* CaNi4O8(01-18) surface (space group R-3m): r2SCAN+U (remark: may be polar) specific surface energy 0.9 J m-2
* 1L PtTe2/Nb(110): r2SCAN+rVV10 with HSE06 band edges (remark: the sheet didn't stay whole; this method failed a lab check: a barrier's change between two contacts, against spectra) n-type barrier height 1.04 eV, p-type barrier height -0.384 eV
* Pm-3m BaMoO3(100) contact on Pm-3m KMgF3(100): r2SCAN+rVV10 with HSE06 band edges (remark: this method failed a lab check: a barrier's change between two metals on one substrate) n-type barrier height 2.49 eV, p-type barrier height 7.31 eV
* R-3m Ba3P2O8(0001)/P3_221 SiO2(10-10) interface: r2SCAN+rVV10 d_min (film–substrate) 1.62 angstrom
* amorphous SiO2/HfO2 gate stack with 75% In–25% Zr oxide dipole layer: r2SCAN (remark: a learned potential made the glass) gate threshold voltage shift -0.150 V, increase in total thickness (Δd) 2.44 angstrom, ΔE per cation vs. crystalline oxide 0.423 eV
* SnSe2 on PdSe2: r2SCAN+rVV10 with HSE06 band edges (remark: this method failed a lab check: barrier for holes) ΔE_v (bottom layer relative to the top layer) 0.453 eV
* monolayer MoS2 stacked on monolayer Bi2Te2Se: r2SCAN+rVV10 interlayer binding energy 15.5 meV/Å^2, d_int 3.49 angstrom, potential step due to the interface dipole 0.0743 eV
* Bi deposited on a-SiO2: r2SCAN with HSE06 band edges (remark: a learned potential made the glass; doubtful) p-type barrier height 5.17 eV
* Immm CsS(101) on Pna21 CdP2(100), fit 2: r2SCAN+rVV10 interfacial work of separation 0.500 J m-2, d_min (film–substrate) 2.58 angstrom, interface dipole potential step ΔV -3.11 eV
* C2/c Bi2Se3O10(100) on F-43m AlP(100): r2SCAN+rVV10 with HSE06 band edges ΔE_v (film relative to the substrate) -1.54 eV, ΔE_c (film relative to the substrate) 0.883 eV
* 1L BiOBr/Cu(111): r2SCAN+rVV10 unrelaxed W_sep 0.412 J m-2, interlayer spacing at the contact 2.82 angstrom, WF of the contact 5.00 eV, shift of the vacuum level caused by the 2D overlayer -0.555 eV
* Pm-3m BaSnO3(100) on P-4m2 InGaAs2(001) [zincblende (100)]: r2SCAN+rVV10 interfacial work of separation 1.45 J m-2, d_min (film–substrate) 1.85 angstrom, interface dipole potential step ΔV 0.181 eV
* Cu(111) on Al2O3(0001) (corundum structure): r2SCAN+rVV10 (remark: this method failed a lab check: a work of adhesion's change between two substrates) interfacial work of separation 1.12 J m-2, work of adhesion (limited to the metal's work of cohesion) 1.12 J m-2, equilibrium wetting angle θ_eq 113 degrees; vs expt.: Cu on Al2O3: work of adhesion 0.49 J/m² (liquid metal, sessile drop)
* ZnO/Mg0.125Zn0.875O heterojunction, strained to GaN (0001): HSE06 + spin-orbit coupling (remark: this method failed a lab check: barrier for holes) ΔE_v (first layer relative to the second layer) 0.102 eV
* P-3m1 Ni2In3(01-11) on F-43m YNiBi(110): r2SCAN+rVV10 d_min (film–substrate) 2.62 angstrom, interface dipole potential step ΔV 0.728 eV
* monolayer Sb2Te3 stacked on monolayer SnSe2: r2SCAN+rVV10 (remark: unreliable, as it has next to no gap) interlayer binding energy 14.3 meV/Å^2, d_int 3.51 angstrom, potential step due to the interface dipole -0.170 eV
* Al0.3125Ga0.6875P/Al0.125Ga0.875As0.625P0.375 heterojunction, strained to GaP (001): HSE06 + spin-orbit coupling ΔE_c (second layer relative to the first layer) 0.123 eV, ΔE_v (first layer relative to the second layer) -0.602 eV, calculated band gap of the first layer 2.22 eV, calculated band gap of the second layer 1.74 eV
* P6_3/mmc Tb(0001)/P6_3mc AlN(0001)B interface, fit 2: r2SCAN+rVV10 (remark: this method failed a lab check: work of separation) interfacial work of separation 3.61 J m-2
* Fm-3m NaCl(100) on F-43m AlSb(100): r2SCAN+rVV10 with HSE06 band edges ΔE_v (film relative to the substrate) -4.61 eV, ΔE_c (film relative to the substrate) 0.520 eV
* I4_1/amd YSi2(001)/P4_2/nmc ZrO2(001) interface: r2SCAN+rVV10 (remark: this method failed a lab check: work of separation) interfacial work of separation 0.849 J m-2
* Ga on Ga2AsP(001): r2SCAN with HSE06 band edges (remark: this method failed a lab check: a barrier's change between two contacts on one III–V crystal; this method failed a lab check: a barrier's change between two nitrides or other such compounds on Si or Ge) n-type barrier height 1.22 eV, p-type barrier height 0.586 eV
* monolayer ZrNCl stacked on monolayer antimonene: HSE06 with r2SCAN's spin-orbit shift calculated band gap of the bottom layer 1.47 eV, calculated band gap of the top layer 2.88 eV
* Fm-3m PbSe(110)/P4_2/nmc HfO2(100) interface: r2SCAN+rVV10 interfacial work of separation 0.811 J m-2, d_min (film–substrate) 2.34 angstrom, interface dipole potential step ΔV 0.522 eV
* R-3c Cr2O3(01-12)/Fd-3m Si(110) interface, fit 2: r2SCAN+rVV10 interfacial work of separation 1.94 J m-2, d_min (film–substrate) 1.74 angstrom, interface dipole potential step ΔV -1.09 eV